{"formula": "TaC", "sg": "Fm-3m, no. 225", "case": "iodine trapped by the carbon vacancy", "xc": "RPBE on rescaled r2SCAN geometries", "remark": "not checked against measurements; the small cell strains the interstitial, raising its energy; the small cell strains the trapped impurity, raising its energy", "log10 of the vacancy-to-host-atom ratio at which half of the iodine is trapped at 100 °C": -66.7, "log10 of the vacancy-to-host-atom ratio at which half of the iodine is trapped at 400 °C": -36.6, "log10 of the vacancy-to-host-atom ratio at which half of the iodine is trapped at 800 °C": -22.7}
{"formula": "Pt", "sg": "Fm-3m, no. 225", "case": "vacancy-trapped iodine", "xc": "r2SCAN", "remark": "not checked against measurements; run without spin, though r2SCAN would give the crystal moments; the small cell strains the interstitial, raising its energy", "log10 of the vacancy-to-host-atom ratio at which half of the iodine is trapped at 100 °C": -74.3, "log10 of the vacancy-to-host-atom ratio at which half of the iodine is trapped at 400 °C": -41.4, "log10 of the vacancy-to-host-atom ratio at which half of the iodine is trapped at 800 °C": -26.1}